| formula | symmetry | theory | remark | result |
|---|---|---|---|---|
| Sn₂Cu₅Au | Pmm2 | SevenNet-l3i5 (machine-learned potential) | - | modulus of rigidity (Hill average) 15.27 GPa; VRH Young's modulus 43.60 GPa; VRH Poisson's ratio 0.428; longitudinal sound speed in the polycrystalline material 3.458 km/s; transverse elastic wave velocity in the polycrystal 1.229 km/s; θD^el 167.0 K |
| Sc₃GaN₃As | P3m1 | SevenNet-l3i5 (machine-learned potential) | doubtful: it relaxed to a cell whose proportions differ from the given one's by over 8% | modulus of rigidity (Hill average) 16.60 GPa; VRH Young's modulus 47.43 GPa; elastic stiffness constant C11 152.8 GPa; elastic stiffness constant C12 81.79 GPa; elastic stiffness constant C13 92.81 GPa; elastic stiffness constant C33 156.7 GPa |
| NiPtCo₅Fe₇ | P4mm | EAM (force field) | doubtful: it relaxed to a cell whose proportions differ from the given one's by over 8% | modulus of rigidity (Hill average) 68.27 GPa; VRH Young's modulus 182.7 GPa; elastic stiffness constant C11 228.7 GPa; elastic stiffness constant C12 175.0 GPa; elastic stiffness constant C13 168.7 GPa; elastic stiffness constant C33 215.5 GPa |
| AlRh₂W | P4/mmm | PET-OMat-S (machine-learned potential) | - | modulus of rigidity (Hill average) 136.6 GPa; VRH Young's modulus 344.2 GPa; elastic stiffness constant C11 456.1 GPa; elastic stiffness constant C12 109.4 GPa; elastic stiffness constant C13 169.4 GPa; elastic stiffness constant C33 347.5 GPa |
| Co₃Zr | Pm3̄m | EAM (force field) | - | modulus of rigidity (Hill average) 65.43 GPa; VRH Young's modulus 173.9 GPa; elastic stiffness constant C11 221.0 GPa; elastic stiffness constant C12 143.8 GPa; elastic stiffness constant C44 93.13 GPa; VRH Poisson's ratio 0.329 |
| Zn₅SeTe₄ | I4̄ | PET-MAD-S 1.6 (machine-learned potential) | - | modulus of rigidity (Hill average) 25.07 GPa; VRH Young's modulus 64.24 GPa; elastic stiffness constant C11 76.79 GPa; elastic stiffness constant C12 31.77 GPa; elastic stiffness constant C13 38.26 GPa; elastic stiffness constant C33 70.12 GPa |
| Ni₃PtCo₄ | C2/m | MACE-MPA-0 (machine-learned potential) | - | modulus of rigidity (Hill average) 100.1 GPa; VRH Young's modulus 258.7 GPa; VRH Poisson's ratio 0.292; longitudinal sound speed in the polycrystalline material 5.634 km/s; transverse elastic wave velocity in the polycrystal 3.051 km/s; θD^el 446.3 K |
| Hg₄STe₃ | P3m1 | Stillinger-Weber (force field) | - | modulus of rigidity (Hill average) 15.89 GPa; VRH Young's modulus 42.88 GPa; elastic stiffness constant C11 70.20 GPa; elastic stiffness constant C12 38.48 GPa; elastic stiffness constant C13 34.12 GPa; elastic stiffness constant C33 73.29 GPa |
| Zr₅NbN₅ | C2/m | PET-OMAD-S (machine-learned potential) | - | modulus of rigidity (Hill average) 100.4 GPa; VRH Young's modulus 260.3 GPa; VRH Poisson's ratio 0.296; longitudinal sound speed in the polycrystalline material 6.833 km/s; transverse elastic wave velocity in the polycrystal 3.679 km/s; θD^el 525.6 K |
| C15 Ir₂La | - | CHGNet 0.3.0 (machine-learned potential) | - | modulus of rigidity (Hill average) 24.26 GPa; VRH Young's modulus 69.39 GPa; elastic stiffness constant C11 196.8 GPa; elastic stiffness constant C12 149.7 GPa; elastic stiffness constant C44 24.73 GPa; VRH Poisson's ratio 0.430 |
| WNb₂O₈ | Cm | PET-OMat-S (machine-learned potential) | - | modulus of rigidity (Hill average) 50.22 GPa; VRH Young's modulus 134.7 GPa; VRH Poisson's ratio 0.341; longitudinal sound speed in the polycrystalline material 6.366 km/s; transverse elastic wave velocity in the polycrystal 3.130 km/s; θD^el 427.6 K |
| Ge₃Sn₈C | P3m1 | GFN1-xTB (tight binding) | doubtful: it relaxed to a cell whose proportions differ from the given one's by over 8% | modulus of rigidity (Hill average) 11.89 GPa; VRH Young's modulus 33.79 GPa; elastic stiffness constant C11 89.71 GPa; elastic stiffness constant C12 63.94 GPa; elastic stiffness constant C13 58.66 GPa; elastic stiffness constant C33 96.62 GPa |
| ScSrF₅ | Immm | PET-MAD-S 1.6 (machine-learned potential) | - | modulus of rigidity (Hill average) 22.42 GPa; VRH Young's modulus 60.76 GPa; VRH Poisson's ratio 0.355; longitudinal sound speed in the polycrystalline material 5.671 km/s; transverse elastic wave velocity in the polycrystal 2.687 km/s; θD^el 347.4 K |
| Al₂Ti₆P | P6̄2m | PET-OMat-S (machine-learned potential) | - | modulus of rigidity (Hill average) 58.48 GPa; VRH Young's modulus 150.9 GPa; elastic stiffness constant C11 205.3 GPa; elastic stiffness constant C12 64.72 GPa; elastic stiffness constant C13 100.9 GPa; elastic stiffness constant C33 142.0 GPa |
| CdCsAs₃O₆ | R3 | PBEsol | - | modulus of rigidity (Hill average) 11.58 GPa; VRH Young's modulus 30.19 GPa; elastic stiffness constant C11 32.93 GPa; elastic stiffness constant C12 17.64 GPa; elastic stiffness constant C13 16.42 GPa |
| BeZn3Se4 | I-42m | r²SCAN | - | modulus of rigidity (Hill average) 35.75 GPa; VRH Young's modulus 91.59 GPa; elastic stiffness constant C11 100.9 GPa; elastic stiffness constant C12 54.20 GPa; elastic stiffness constant C13 54.32 GPa |